[r²SCAN+rVV10] otherwise H-covered Si(001)-2×1, band of the antisymmetric Ge-H stretch of GeH3 bonded to Ge (2 modes per cell) at the reacting site before the step GeH3* → GeH* + H2(g) (at the two atoms of one dimer (Ge-GeH3 and Ge-H)), 2.4 nm² cell: harmonic vibrational frequency (intensity-weighted average) = 2147 cm⁻¹, Morse-corrected vibrational frequency = 2070 cm⁻¹, harmonic wavenumber with deuterium substituted for hydrogen = 1531 cm⁻¹